{"formula": "(001)-oriented BaAgI₃ surface", "sg": "C2/m, No. 12", "case": "d_slab = 5.1 Å", "xc": "optB88-vdW", "ionization potential [eV]": 6.05}
{"formula": "(101̄0)-oriented Cs₂PtF₆ surface", "sg": "P3̄m1, No. 164", "case": "d_slab = 10.7 Å", "xc": "DFT (LDA)", "ionization potential [eV]": 5.56}
{"formula": "(010)-oriented In₃NAsSb surface", "sg": "Cm, No. 8", "case": "d_slab = 6.1 Å", "xc": "DFT (PBEsol)", "ionization potential [eV]": 4.93}
{"formula": "(101̄0)-oriented CsKNaP surface", "sg": "P3̄m1, No. 164", "case": "d_slab = 4.5 Å", "xc": "DFT (r2SCAN)", "ionization potential [eV]": 1.63}
{"formula": "WMoSSe₃", "sg": "P2/m, No. 10", "case": "isolated sheet, 2-layer slab", "xc": "r²SCAN+D3(BJ)", "ionization potential [eV]": 5.54}
{"formula": "(100)-oriented Cs₂TlVSe₄ surface", "sg": "I4̄2m, No. 121", "case": "d_slab = 4.2 Å", "xc": "DFT (PBEsol)", "ionization potential [eV]": 5.04}
{"formula": "(0001)-oriented Pd₂TeSe₆ surface", "sg": "P3̄1m, No. 162", "case": "d_slab = 4.8 Å", "xc": "hybrid DFT (HSE06)", "remark": "doubtful: this k-mesh is coarse for a metal", "ionization potential [eV]": 5.67}
{"formula": "(112̄0)-oriented MgAs₂O₆ surface", "sg": "P3̄1m, No. 162", "case": "d_slab = 9.6 Å", "xc": "SCAN+rVV10", "ionization potential [eV]": 8.03}
{"formula": "(100)-oriented Cs₂MgBr₄ surface", "sg": "I4/mmm, No. 139", "case": "d_slab = 10.7 Å", "xc": "DFT (r2SCAN)", "ionization potential [eV]": 5.62}
{"formula": "Cr2Ag2SbS6", "sg": "C2/m", "case": "(010) surface, 10.7 Å film", "xc": "HISS", "ionization potential [eV]": 5.36}
{"formula": "(112̄0)-oriented Na₂TiTeO₆ surface", "sg": "R3̄, No. 148", "case": "d_slab = 10.8 Å", "xc": "HISS", "ionization potential [eV]": 8.51}
{"formula": "Ba2Si3O8", "sg": "P21/c", "case": "(001) surface, 13.9 Å film", "xc": "DFT (LDA)", "ionization potential [eV]": 3.59}
{"formula": "(112̄0)-oriented Al₃BN₂P₂ surface", "sg": "P3m1, No. 156", "case": "d_slab = 6.6 Å", "xc": "hybrid DFT (HSE06)", "ionization potential [eV]": 5.65}
{"formula": "(001)-oriented Hf₂TiO₆ surface", "sg": "P4₂/mnm, No. 136", "case": "d_slab = 4.7 Å", "xc": "DFT (LDA)", "ionization potential [eV]": 4.58}
{"formula": "GdCuO3", "sg": "Pnma", "case": "(100) surface, 12.5 Å film", "xc": "DFT (r2SCAN)", "ionization potential [eV]": 5.82}
{"formula": "Sn2GeSi", "sg": "P21/m", "case": "(010) surface, 6.4 Å film, hydrogen-capped", "xc": "DFT (LDA)", "ionization potential [eV]": 4.80}
{"formula": "Pd₂Se₃", "sg": "Cmcm, No. 63", "case": "isolated sheet, 3-layer slab", "xc": "HSEsol", "ionization potential [eV]": 5.53}
{"formula": "SnGeSSe", "sg": "P21/m", "case": "sheet, 1 layer", "xc": "DFT (LDA)", "ionization potential [eV]": 4.73}
{"formula": "Hf₃S₂SeTe₃", "sg": "P31m, No. 157", "case": "isolated sheet, 3-layer slab", "xc": "HSE06+D3(BJ)", "remark": "doubtful: this k-mesh is coarse for a metal", "ionization potential [eV]": 5.00}
{"formula": "Mg2C3", "sg": "Pnnm", "case": "(100) surface, 13.2 Å film", "xc": "TASK", "ionization potential [eV]": 4.65}
{"formula": "Pb3CdSSe3", "case": "neutral Pb-on-Cd antisite in a sheet, 32-atom cell", "xc": "hybrid DFT (HSE06)", "remark": "doubtful", "ionization potential [eV]": 4.88}
{"formula": "(100)-oriented AlSiP₃ surface", "sg": "Pnma, No. 62", "case": "d_slab = 8.8 Å", "xc": "WC", "remark": "doubtful: the cells may differ in a second way, such as a distortion that only some of them made, so their differences needn't come from the stated change", "ionization potential [eV]": 4.73}
{"formula": "(110)-oriented ordered Sr₀.₈Ca₀.₂O surface", "sg": "I4/m, No. 87", "case": "d_slab = 5.6 Å", "xc": "DFT (r2SCAN)", "ionization potential [eV]": 3.42}
{"formula": "Mo₃S₂Se₄", "case": "neutral vacancy on the sulfur sublattice (site 1 of 2) in a sheet, supercell size: 27 atoms", "xc": "DFT (LDA)", "remark": "doubtful", "ionization potential [eV]": 5.10}
{"formula": "Sr2HfTe4", "sg": "Pbam", "case": "(010) surface, 19.7 Å film", "xc": "DFT (LDA)", "ionization potential [eV]": 4.40}
{"formula": "In₃Ga₃SSe₅", "sg": "Cm, No. 8", "case": "isolated sheet, 1L", "xc": "HSE06+D3", "remark": "doubtful", "ionization potential [eV]": 6.33}
{"formula": "(010)-oriented Mn₂Ag₂AlS₆ surface", "sg": "C2/m, No. 12", "case": "d_slab = 10.1 Å", "xc": "DFT (r2SCAN)", "ionization potential [eV]": 5.49}
{"formula": "SrSnS2", "sg": "P21/m", "case": "(010) surface, 10.4 Å film", "xc": "optB86b-vdW", "ionization potential [eV]": 3.97}
{"formula": "ZrS₂Br₂", "case": "neutral sulfur on the bromine site in a sheet, supercell size: 30 atoms", "xc": "DFT (r2SCAN)", "remark": "doubtful", "ionization potential [eV]": 6.35}
{"formula": "AsS₂", "sg": "C2, No. 5", "case": "isolated sheet, 1L", "xc": "mTASK", "ionization potential [eV]": 5.92}
{"formula": "(010)-oriented PbCd₂Se₃ surface", "sg": "C2/c, No. 15", "case": "d_slab = 12.3 Å", "xc": "TM", "ionization potential [eV]": 4.80}
{"formula": "(010)-oriented CuPbAsO₄ surface", "sg": "P1̄, No. 2", "case": "d_slab = 11.4 Å", "xc": "DFT (r2SCAN)", "ionization potential [eV]": 5.65}